{"formula": "Zn2STe", "sg": "R3m", "case": "+2.25% biaxial strain in the (0001) plane, other dimensions held", "xc": "DFT-PBEsol", "energy relative to the unstrained cell [meV/atom]": 8.302, "mean in-plane stress, positive in tension [GPa]": 2.859}
{"formula": "zinc blende BeSe", "sg": "F-43m", "case": "+1.5% axial strain along [111] at fixed cross-section", "xc": "DFT (LDA)", "energy relative to the unstrained cell [meV/atom]": 1.776, "uniaxial stress, positive in tension [GPa]": 2.582}
{"formula": "A15 Nb3Sn", "sg": "Pm-3n", "case": "+1.5% biaxial strain in the (001) plane, other dimensions held", "xc": "PET-OMAD-S (machine-learned potential)", "energy relative to the unstrained cell [meV/atom]": 8.549, "mean in-plane stress, positive in tension [GPa]": 4.841}
{"formula": "LaAuGe", "sg": "P63mc", "case": "-0.8% axial strain in the [0001] direction", "xc": "DFT-r2SCAN", "energy relative to the unstrained cell [meV/atom]": 0.165, "uniaxial stress, positive in tension [GPa]": -0.519}
{"formula": "MgMoN2", "sg": "P63/mmc", "case": "+2% biaxial strain in the (0001) plane", "xc": "DFT-PBEsol", "energy relative to the unstrained cell [meV/atom]": 15.69, "mean in-plane stress, positive in tension [GPa]": 12.93}
{"formula": "CdTe", "case": "+1% biaxial (001) strain at constant perpendicular cell length", "xc": "PET-MAD-S 1.6+D3(BJ) (machine-learned potential)", "energy relative to the unstrained cell [meV/atom]": 1.729, "mean in-plane stress, positive in tension [GPa]": 0.772}
{"formula": "Ba2N", "sg": "R-3m", "case": "ε_biax = +3% in the (0001) plane", "xc": "SevenNet-l3i5 (machine-learned potential)", "energy relative to the unstrained cell [meV/atom]": 11.25, "mean in-plane stress, positive in tension [GPa]": 1.586}
{"formula": "rock salt YS", "sg": "Fm-3m", "case": "ε_biax = -0.8% in the (001) plane", "xc": "PET-OMAD-S (machine-learned potential)", "energy relative to the unstrained cell [meV/atom]": 2.203, "mean in-plane stress, positive in tension [GPa]": -2.215}
{"formula": "body-centered cubic K", "case": "+1% axial strain in the [110] direction", "xc": "MACE-MPA-0 (machine-learned potential)", "energy relative to the unstrained cell [meV/atom]": 0.083, "uniaxial stress, positive in tension [GPa]": 0.036}
{"formula": "CdZnS2", "sg": "P-4m2", "case": "ε_biax = -1.2% in the (001) plane", "xc": "SCAN", "energy relative to the unstrained cell [meV/atom]": 1.599, "mean in-plane stress, positive in tension [GPa]": -0.872}
{"formula": "hexagonal close-packed Li", "case": "+3% axial strain in the [0001] direction", "xc": "DFT-PBE", "remark": "doubtful: the k-mesh, or the interpolation on it, may be too coarse", "energy relative to the unstrained cell [meV/atom]": 2.142, "uniaxial stress, positive in tension [GPa]": 1.205}
{"formula": "alpha-Zr2N2S", "case": "+3% biaxial (0001) strain at constant perpendicular cell length", "xc": "DFT-r2SCAN", "energy relative to the unstrained cell [meV/atom]": 31.42, "mean in-plane stress, positive in tension [GPa]": 10.83}